otherwise bare β2(2×4)-reconstructed GaAs(001) surface, reaction SH* → S* + H* (decomposition of an adsorbed fragment; the group's H moves to a surface As atom that is three or more bonds from its site, and its S atom bonds to a surface Ga atom that is two bonds from its site) at a threefold atom at the trench's edge and the dimer atom that it bears (Ga-SH and As-H), 2.55 nm² surface cell by transition-state theory on rev-vdW-DF2//r²SCAN+rVV10 (remark: r2SCAN+rVV10 missed its lab check on barriers) → lg(k/s⁻¹) at 400 °C 5.8, lg(k/s⁻¹) at 550 °C 6.8, lg(k/s⁻¹) at 700 °C 7.6
parallel bilayer of GaSe-type AlSe on PtSe2 sliding from AbC AbbA to AbC BccB stacking, site order bottom to top, uppercase = anion, coherently strained layers by HSE06-D3(BJ) on r²SCAN+rVV10 geometries (remark: not checked against measurements) → change in the electrostatic potential offset (upper vacuum plateau minus lower) -82.7 mV, switchable P_2D (half the absolute change in vertical dipole per area) 0.366 pC/m
amorphous indium gallium zinc oxide with an atomic ratio of In:Ga:Zn = 2:1:3, O atom (bonded to 1 In, 2 Ga and 1 Zn; 2.94 Å from the defect) at interstitial H (charge +1; as a hydroxyl; nearest metals Zn at 2.4 Å, Zn at 2.5 Å, In at 2.5 Å, Ga at 2.7 Å and In at 2.7 Å) by LAK on r²SCAN geometries (remark: such values missed their lab check; a learned potential made the glass; includes a lasting rearrangement of the glass) → oxygen-17 quadrupolar coupling C_Q 2.17 MHz
adsorbed HCOOH → adsorbed CHOH + adsorbed O on Ru(10-15) bearing 1.2 adsorbed chd per nm², 1.69 nm² cell, chd: 1,3-cyclohexadiene by harmonic transition-state theory on rev-vdW-DF2 (remark: this method missed its lab check on clean surfaces' barriers) → log10 of the forward rate coefficient in s⁻¹ at 200 °C 6.0, log10 of the forward rate coefficient in s⁻¹ at 300 °C 7.1, log10 of the forward rate coefficient in s⁻¹ at 400 °C 8.0, log10 of the reverse rate constant in s⁻¹ at 300 °C, per site at unit coverages -1.0
Se vacancy with added O near the interface of amorphous Al2O3 on monolayer WSe2, within 1L WSe2, 1.6 Å away from interface no. 1 by HSE06+D3(BJ) (remark: one site in one model; includes a wider rearrangement of the stack; an unsure charge correction; not checked against measurements) → E_b(O) at constant q = -2 (vs. free O atom, E_b > 0 means bound) 7.13 eV, binding energy (positive if bound) relative to a free O atom, Fermi level at the CBM of monolayer WSe2 7.02 eV
amorphous HfO2 with 6.7 F per nm², surface F atom (bonded to Hf; accepting an H bond from O; 1.6 Å below the adsorbate-free surface's top heavy atom) beside intact adsorbed H2O, coverage 0.84 per nm² by r²SCAN ΔSCF on r²SCAN+rVV10 geometries (remark: its lab check passed, but had no case like this; one small patch, and a learned potential made the glass; the surface is metastable, as it has a lower form; a bond of the surface opens) → F 1s BE (vs. E_vac of the adsorbate-free surface, one-point calibration to experiment) 690.93 eV
Ga2O3 (amorphous), O atom (bonded to 3 Ga; 2.89 Å from the defect) at an O vacancy holding two H (charge 0; as two H on metals; the missing O was bonded to 3 Ga; nearest metals Ga at 1.6 Å, Ga at 2.0 Å, Ga at 2.1 Å, Ga at 3.0 Å and Ga at 3.6 Å) by r²SCAN (remark: such values missed their lab check; a learned potential made the glass) → oxygen-17 quadrupolar coupling C_Q 4.76 MHz, electric field gradient asymmetry parameter 0.61
a single Ag adatom on Ir(111) under 1.5% of biaxial tension by transition-state theory on r²SCAN+rVV10 (remark: not checked against measurements; the program warned about an electronic state; only a scale, as the barrier is under 3 kT) → hopping rate per path in the easiest direction at 250 °C 9.7e+10 s⁻¹, hopping rate per path in the easiest direction at 400 °C 1.8e+11 s⁻¹
Ge(100)-(2×1), with one H on each dimer atom, C atom (in C2H6In; bonded to 3 H and In; one of 2 alike) of the adsorbed product of the step Ge-H* + InMe3 → Ge-InMe2* + CH4, coverage 0.78 per nm² by PBEsol ΔSCF on r²SCAN+rVV10 geometries (remark: not checked against measurements; the product may have lower forms) → C 1s core-level shift relative to C bonded to 3 H and In in gas-phase InMe3 -1.16 eV
substitutional germanium (Ge_Si) near the interface in an amorphous SiO2-on-InGaZnO4 stack, both layers amorphous, 0.2 Å into the amorphous SiO2 from interface 2, at a site bonded to 4 O, Fermi level at the VBM of amorphous InGaZnO4, against Ge and Si by HISS (remark: one site in one model; not checked against measurements) → ΔH_f (q = 0) 3.70 eV
As dangling bond on an As–As pair whose other back-bonds go to two Ga, near the Al2O3/As-terminated GaAs(001) interface, 1.2 Å into the GaAs from interface 1, the upper As-terminated (001) face of GaAs against Al2O3, total charge 0, reaction: As• + H2O → As-OH + H by r²SCAN (remark: one path at one site in one model; the released atom ends up bonded, not free; only H's modes are counted; not checked against measurements) → ΔE_ZPE‡ (forward, H) -0.197 eV, ΔE_ZPE‡ (forward, D) -0.139 eV, ZPE correction to the reverse activation energy (H) -0.073 eV, ZPE(transition state) − ZPE(final state) for deuterium -0.051 eV, zero-point energy correction to the reaction energy, with hydrogen -0.125 eV, ZPE(final state) − ZPE(initial state), D isotope -0.088 eV
amorphous indium gallium zinc oxide with an atomic ratio of In:Ga:Zn = 2:1:2, O atom (bonded to 1 In, 1 Ga and 2 Zn; 3.54 Å from the defect) at an O vacancy with one H 2.2 Å away (charge -1; as H on metal; the missing O was bonded to 2 In and 1 Zn; the metals nearest to the vacant site are Zn at 1.7 Å, In at 2.0 Å, In at 2.4 Å, Zn at 2.9 Å and Ga at 3.5 Å) by r²SCAN (remark: such values missed their lab check; a learned potential made the glass; metals trap two of the electrons, and in HSE06 such forms are almost never as stable as charge +1) → oxygen-17 quadrupolar coupling C_Q -2.29 MHz, electric field gradient asymmetry parameter 0.53
Ni2Al3 in P-3m1, He trapped at a vacancy of Ni, He next to 8 Al and 5 Ni, including the vacancy's formation, He taken from He gas, removed Ni referred to the pure element by RPBE on rescaled r²SCAN geometries (remark: not checked against measurements; a site further from the vacancy may bind it more) → E_sol (no ZPE) 3.63 eV, energy of solution corrected for zero-point vibrations using r2SCAN frequencies 3.72 eV
reaction (CH3)2NNH2* → N(CH3)2* + NH2* on Mo(110) precovered with 4.5 N(CH3)2 per nm², surface cell area 1.12 nm² by RPBE//rev-vdW-DF2 (remark: the layer rearranges into a higher form than its reference, and a lower one may exist; only an estimate, as no saddle converged; the reactant is unbound in this method, so this means little) → E_a from the adsorbed reactant 0.51 eV
freestanding ZrO2 membrane with (010) faces and 2 cation layers, derived from the polar oIII polymorph (Pca2_1), c as the polar axis, 2 O removed from each side per 27 Å² cell, 2 F added for every O removed by r²SCAN+rVV10 (remark: not checked against measurements; it may have no barrier to the lower form; only metastable) → surface energy σ (mean of both faces, relative to the crystal and free HF and H2O at 0 K) -0.92 J/m2, energy with respect to the bulk monoclinic (P21/c) phase and isolated HF and H2O molecules at 0 K -732.8 meV per cation, E_rel with respect to the lowest minimum located for this film 433 meV per cation
Zr(NEtMe)4 adsorbed on bare TiN(111), ending in Ti, coverage 0.68 per nm², intact by r²SCAN+rVV10 (remark: this method missed its lab check; the slab's magnetism is unchecked; the slab's magnetism is probably much exaggerated; at best metastable, as a reacted form is lower in r2SCAN+rVV10) → adsorption energy, negative when adsorption is favourable -3.52 eV
nitrogen-containing SiO2 on the ±(0001) surfaces of 4H-SiC, O atom (bonded to 2 Si at 1.58 to 1.69 Å with an angle of 145°; 2.3 Å from the defect's centre; 0.9 Å into the amorphous SiO2 from the interface at the C face (000-1) of 4H-SiC) at interstitial H (charge -1; 0.2 Å into the amorphous SiO2 from the interface at the C face (000-1) of 4H-SiC) in a stack by HSE06 ΔSCF (remark: atoms' shifts narrowly missed their lab check; one small model of the interface; atoms move off their sites) → O 1s core-level shift with respect to the mean binding energy in the interior of a-SiO2 without the defect -1.86 eV
amorphous In-Ga-Zn oxide (In:Ga:Zn = 5:1:6), O atom (bonded to 1 In and 3 Zn at 1.99 to 2.17 Å), defect-free, quenched sample 6 by HSE06 on r²SCAN geometries (remark: such values missed their lab check; a learned potential made the glass) → oxygen-17 quadrupolar coupling C_Q -5.37 MHz
zircon-type hafnium silicate, nearest-neighbor F_O–V_Hf pair, charge 0, spin 1/2, about C1 symmetry, nucleus: Hf with 8 O at 2.11 to 2.27 Å, 4.17 Å from the atom with the most spin by HSE (remark: this charge is never the stable one) → Voronoi spin population of the atom 0.000 electrons
substitutional hafnium (Hf_In) near the interface in an amorphous HfO2-on-In3GaZn2O8 stack, both layers amorphous, 1.5 Å into the amorphous In3GaZn2O8 from interface 1, at a site bonded to 5 O, Fermi level at the VBM of amorphous In3GaZn2O8, against hcp Hf and tetragonal In by HISS (remark: one site in one model; a hybrid's energy for a metal is a doubtful reference; not checked against measurements) → ΔH_f (q = +1) -8.32 eV
hydroxylated α-cristobalite SiO2(101) (single silanols, 4.9 OH/nm²), reaction O-Y(C5H5)2* + H2O → O-Y(C5H5)(OH)* + CpH (co-reactant's ligand exchange; following O-H* + YCp3 → O-Y(C5H5)2* + CpH; the grafted Y is bonded to one O and one OH of the surface), 1.63 nm² supercell by r²SCAN+rVV10 → vacuum-aligned highest occupied eigenvalue of the initial slab -5.62 eV, E_LUMO of the slab vs. vacuum (before the step) -1.59 eV, change in the slab's outward dipole per supercell on going from the initial surface to the saddle point 0.72 e Å, Hirshfeld (stockholder) charge of the reacting Y atom in the transition structure 0.76 e
Ge–Ge bond-breaking reaction of N(CH3)4⁺/OH⁻ with GeH(GeH3)(OH)-GeH3, a cluster model for germanium, in water, 3 additional explicit water molecules, 1 M preassociated etchant, associative pathway by ωB97M-V/SMD//B3LYP-D4 (remark: this method missed its lab check; the change with temperature is unreliable; ωB97M-V's barriers for Ge and SiGe are far above those from measured etch rates) → effective activation Gibbs energy at 80 °C (maximum rise above the lowest preceding minimum, reactants included) 77.2 kJ mol⁻¹, log10(k_Eyring/s⁻¹) per bond at 80 °C with 1 mol/L pre-associated etchant 1.5
zinc-blende boron nitride, nearest-neighbor Mg_B–H_i pair, charge 0, nearly C3v symmetry, local vibrational mode: the only one, mainly a stretch of N-H by r²SCAN → ν_harm 3617 cm^-1, harmonic wavenumber with deuterium substituted for the hydrogen atom of the defect 2639 cm^-1, harmonic wavenumber after ¹⁴N → ¹⁵N isotope substitution at an N site 0.99 Å from the defect H atom 3610 cm^-1
polar orthorhombic (Pca21) HfO2 with Al on 6.25% of the cation sites and Nb on 6.25% of the cation sites, clamped to the polar phase's (001) plane at -2% biaxial strain, in its own lowest orientation, one quasi-random Hf28Al2Nb2O64 cell by GGA-PBEsol (remark: not checked against measurements) → pseudocubic short-axis length 4.881 angstrom, intermediate edge length of the pseudocubic cell 5.126 angstrom, maximum pseudocubic lattice parameter 5.242 angstrom